Relaxed structures from a DFT study of P on Si's site next to P on Si's site in Si2N2O (Cmc21)

They can include metastable forms, forms that only their symmetry keeps from distorting, and reference structures, such as a clean host or a free molecule. Many lattices were held, and may come from another functional. Learned potentials proposed many of the starting structures, and made any amorphous part.

A supercell with the defect (32 N, 16 O, 2 P and 30 Si atoms), relaxed in r2SCAN:
80
Lattice="8.8847 5.501 0 4.4423 -8.2515 4.8559 4.4423 2.7505 -9.7118" pbc="T T T"
Si 7.296 -0.833 -7.29
Si 5.993 1.918 -7.309
Si 10.428 4.721 -7.297
Si 11.766 2.012 -7.153
O 4.417 1.628 -7.068
O 8.885 4.303 -7.018
N 10.713 6.272 -6.568
N 6.913 0.675 -6.539
N 6.377 3.422 -6.544
N 15.256 3.427 -6.516
N 11.504 3.599 -6.521
N 10.811 0.704 -6.424
P 12.332 4.559 -5.272
Si 11.761 -1.939 -4.869
Si 7.288 0.796 -4.873
Si 16.248 0.829 -4.864
Si 6.029 3.571 -4.865
Si 10.421 6.405 -4.865
Si 6.043 -1.981 -4.831
P 10.467 0.794 -4.798
O 8.937 -4.349 -4.656
O 8.906 1.007 -4.661
O 13.32 -1.541 -4.644
O 13.3 3.534 -4.492
N 10.987 4.901 -4.183
N 11.424 -3.455 -4.118
N 6.484 -3.437 -4.063
N 6.875 -0.677 -4.079
N 10.748 -0.729 -4.139
N 15.834 -0.66 -4.109
N 11.245 1.902 -4.078
N 6.449 2.075 -4.099
Si 11.734 1.881 -2.493
Si 10.561 4.644 -2.527
Si 6.002 -3.568 -2.412
Si 11.76 -3.599 -2.435
Si 7.28 -0.826 -2.403
Si 10.428 -0.839 -2.419
Si 16.173 -0.784 -2.43
Si 6.052 1.941 -2.424
O 8.96 4.367 -2.321
O 8.855 -1.174 -2.191
O 4.467 1.649 -2.226
O 13.321 1.559 -2.23
N 6.948 -4.781 -1.651
N 11.38 -2.08 -1.693
N 2.01 0.653 -1.707
N 11.415 3.4 -1.708
N 6.442 3.451 -1.68
N 6.358 -2.053 -1.633
N 10.829 0.644 -1.649
N 6.933 0.682 -1.639
Si 7.321 -4.627 0.015
Si 2.869 -1.952 -0.029
Si 11.728 -1.922 -0.008
Si 1.618 0.799 -0.04
Si 7.291 0.845 0.045
Si 10.436 0.812 0.004
Si 6.015 3.617 -0.019
Si 6.01 -1.885 0.051
O 8.903 -4.355 0.261
O 4.428 -1.602 0.277
O 13.295 -1.59 0.285
O 8.869 1.168 0.266
N 11.385 -3.433 0.736
N 1.942 -0.708 0.732
N 11.379 2.047 0.749
N 6.344 2.105 0.739
N 6.911 -6.123 0.751
N 6.414 -3.383 0.803
N 10.782 -0.703 0.763
N 6.901 -0.639 0.86
Si 7.325 -6.317 2.406
Si 11.815 -3.569 2.397
Si 10.446 -0.848 2.443
Si 6.006 -3.563 2.458
O 4.432 -3.886 2.687
O 8.879 -1.172 2.742
N 6.933 -4.817 3.181
N 11.421 -2.067 3.173

A supercell with the defect (32 N, 16 O, 2 P and 30 Si atoms), relaxed in HSE06:
80
Lattice="8.8847 5.501 0 4.4423 -8.2515 4.8559 4.4423 2.7505 -9.7118" pbc="T T T"
Si 7.295 -0.83 -7.289
Si 5.995 1.919 -7.306
Si 10.431 4.722 -7.296
Si 11.763 2.013 -7.153
O 4.417 1.642 -7.077
O 8.885 4.32 -7.033
N 10.724 6.268 -6.563
N 6.904 0.673 -6.533
N 6.388 3.418 -6.539
N 15.268 3.425 -6.512
N 11.496 3.597 -6.516
N 10.823 0.7 -6.419
P 12.324 4.558 -5.278
Si 11.759 -1.942 -4.868
Si 7.288 0.795 -4.871
Si 16.243 0.828 -4.862
Si 6.032 3.569 -4.863
Si 10.425 6.402 -4.863
Si 6.043 -1.979 -4.83
P 10.469 0.791 -4.796
O 8.934 -4.367 -4.666
O 13.321 -1.563 -4.652
O 8.907 0.988 -4.673
O 13.301 3.537 -4.508
N 10.998 4.904 -4.178
N 11.41 -3.451 -4.114
N 6.49 -3.431 -4.059
N 6.867 -0.674 -4.074
N 10.763 -0.724 -4.133
N 15.822 -0.655 -4.104
N 11.231 1.904 -4.071
N 6.462 2.078 -4.093
Si 11.731 1.883 -2.491
Si 10.562 4.646 -2.526
Si 6.003 -3.566 -2.411
Si 11.757 -3.597 -2.434
Si 7.28 -0.824 -2.402
Si 10.432 -0.836 -2.417
Si 16.171 -0.783 -2.428
Si 6.055 1.943 -2.421
O 8.96 4.386 -2.331
O 8.857 -1.154 -2.202
O 13.321 1.58 -2.239
O 4.468 1.667 -2.236
N 11.37 -2.084 -1.687
N 2.02 0.65 -1.702
N 6.454 3.448 -1.674
N 11.401 3.397 -1.703
N 6.936 -4.785 -1.647
N 6.371 -2.057 -1.628
N 10.843 0.64 -1.643
N 6.923 0.678 -1.634
Si 7.32 -4.63 0.017
Si 2.866 -1.953 -0.027
Si 11.729 -1.924 -0.006
Si 1.617 0.798 -0.038
Si 7.29 0.841 0.047
Si 10.44 0.809 0.006
Si 6.019 3.615 -0.017
Si 6.012 -1.888 0.052
O 8.904 -4.373 0.25
O 4.429 -1.623 0.266
O 13.297 -1.608 0.275
O 8.87 1.144 0.257
N 11.375 -3.43 0.741
N 1.953 -0.703 0.738
N 6.358 2.108 0.744
N 6.902 -6.12 0.756
N 6.428 -3.38 0.808
N 10.797 -0.699 0.769
N 11.366 2.052 0.755
N 6.888 -0.636 0.865
Si 7.324 -6.316 2.408
Si 11.813 -3.567 2.399
Si 10.449 -0.845 2.444
Si 6.009 -3.561 2.46
O 4.433 -3.869 2.673
O 8.88 -1.155 2.727
N 6.923 -4.821 3.186
N 11.41 -2.07 3.178

A supercell with the defect (32 N, 16 O, 2 P and 30 Si atoms), relaxed in PBEsol:
80
Lattice="8.8847 5.501 0 4.4423 -8.2515 4.8559 4.4423 2.7505 -9.7118" pbc="T T T"
Si 7.297 -0.84 -7.293
Si 5.988 1.914 -7.312
Si 10.424 4.709 -7.3
Si 11.767 2.005 -7.153
O 4.417 1.59 -7.043
O 8.886 4.269 -6.996
N 6.359 3.426 -6.553
N 10.703 6.268 -6.574
N 6.929 0.678 -6.549
N 15.23 3.431 -6.526
N 11.518 3.599 -6.528
N 10.791 0.704 -6.434
P 12.33 4.577 -5.28
Si 11.768 -1.932 -4.871
Si 7.289 0.801 -4.877
Si 16.253 0.836 -4.867
Si 6.024 3.579 -4.868
Si 10.419 6.408 -4.866
Si 6.026 -1.976 -4.834
P 10.465 0.801 -4.801
O 8.939 -4.309 -4.635
O 13.321 -1.502 -4.625
O 8.903 1.039 -4.635
O 13.284 3.542 -4.468
N 10.976 4.895 -4.192
N 11.444 -3.457 -4.127
N 6.468 -3.438 -4.07
N 6.88 -0.678 -4.086
N 10.732 -0.731 -4.149
N 15.854 -0.664 -4.116
N 11.269 1.917 -4.101
N 6.433 2.076 -4.106
Si 11.738 1.878 -2.503
Si 10.56 4.638 -2.531
Si 5.995 -3.575 -2.415
Si 11.766 -3.603 -2.438
Si 7.282 -0.834 -2.407
Si 10.422 -0.844 -2.426
Si 16.178 -0.791 -2.431
Si 6.051 1.936 -2.425
O 8.962 4.332 -2.306
O 8.854 -1.216 -2.179
O 13.319 1.52 -2.213
O 4.469 1.614 -2.204
N 6.963 -4.78 -1.659
N 11.398 -2.074 -1.703
N 1.994 0.654 -1.715
N 10.808 0.651 -1.663
N 11.434 3.401 -1.716
N 6.429 3.455 -1.688
N 6.338 -2.052 -1.64
N 6.953 0.683 -1.646
Si 7.325 -4.62 0.013
Si 2.872 -1.946 -0.032
Si 6.003 -1.878 0.049
Si 11.734 -1.913 -0.013
Si 1.614 0.806 -0.043
Si 7.295 0.849 0.044
Si 10.43 0.818 -0.002
Si 6.011 3.624 -0.022
O 8.903 -4.316 0.283
O 4.425 -1.564 0.302
O 13.296 -1.553 0.305
O 8.868 1.205 0.287
N 6.931 -6.127 0.742
N 11.403 -3.433 0.725
N 1.923 -0.711 0.722
N 11.396 2.044 0.74
N 6.323 2.101 0.729
N 6.393 -3.387 0.794
N 10.763 -0.705 0.753
N 6.915 -0.642 0.855
Si 7.331 -6.323 2.404
Si 11.821 -3.573 2.393
Si 10.437 -0.854 2.439
Si 5.998 -3.569 2.457
O 4.428 -3.925 2.71
O 8.876 -1.211 2.76
N 6.949 -4.814 3.173
N 11.438 -2.062 3.164

A supercell with the defect (32 N, 16 O, 2 P and 30 Si atoms), relaxed in RPBE:
80
Lattice="8.8847 5.501 0 4.4423 -8.2515 4.8559 4.4423 2.7505 -9.7118" pbc="T T T"
Si 7.304 -0.85 -7.296
Si 5.984 1.905 -7.316
Si 10.416 4.701 -7.3
Si 11.771 1.997 -7.156
O 4.417 1.547 -7.035
O 8.886 4.22 -6.977
N 6.955 0.681 -6.558
N 6.334 3.431 -6.564
N 10.672 6.277 -6.586
N 15.207 3.434 -6.534
N 11.532 3.6 -6.539
N 10.765 0.707 -6.447
P 12.323 4.598 -5.277
Si 11.771 -1.925 -4.873
Si 7.298 0.811 -4.878
Si 16.261 0.842 -4.869
Si 6.016 3.589 -4.872
Si 10.407 6.42 -4.869
Si 6.03 -1.97 -4.833
P 10.464 0.806 -4.802
O 8.94 -4.26 -4.62
O 13.315 -1.45 -4.607
O 8.905 1.111 -4.608
O 13.293 3.593 -4.435
N 10.693 -0.747 -4.159
N 10.939 4.891 -4.2
N 11.472 -3.464 -4.136
N 6.447 -3.447 -4.078
N 6.916 -0.683 -4.095
N 15.879 -0.671 -4.128
N 11.319 1.896 -4.116
N 6.403 2.072 -4.117
Si 11.746 1.862 -2.503
Si 10.549 4.628 -2.531
Si 5.99 -3.584 -2.415
Si 11.773 -3.612 -2.439
Si 10.411 -0.858 -2.426
Si 7.289 -0.842 -2.406
Si 16.183 -0.799 -2.435
Si 6.042 1.926 -2.428
O 8.957 4.276 -2.285
O 8.852 -1.271 -2.15
O 13.321 1.47 -2.188
O 4.466 1.554 -2.19
N 6.99 -4.775 -1.669
N 11.422 -2.071 -1.713
N 6.311 -2.047 -1.65
N 1.965 0.656 -1.724
N 6.979 0.688 -1.656
N 10.778 0.652 -1.673
N 11.456 3.401 -1.728
N 6.396 3.459 -1.698
Si 7.33 -4.611 0.011
Si 2.876 -1.941 -0.036
Si 5.994 -1.87 0.046
Si 11.736 -1.903 -0.014
Si 1.608 0.813 -0.044
Si 10.419 0.827 -0.004
Si 7.299 0.86 0.043
Si 6 3.632 -0.023
O 8.902 -4.262 0.299
O 4.421 -1.514 0.315
O 13.29 -1.494 0.319
O 8.866 1.261 0.302
N 6.953 -6.13 0.732
N 11.43 -3.438 0.714
N 1.896 -0.717 0.711
N 10.73 -0.711 0.744
N 11.421 2.036 0.729
N 6.292 2.096 0.72
N 6.365 -3.392 0.783
N 6.939 -0.646 0.844
Si 7.334 -6.334 2.402
Si 11.822 -3.584 2.391
Si 10.429 -0.863 2.439
Si 5.991 -3.581 2.453
O 4.428 -3.98 2.725
O 8.873 -1.256 2.778
N 6.975 -4.811 3.163
N 11.46 -2.059 3.154
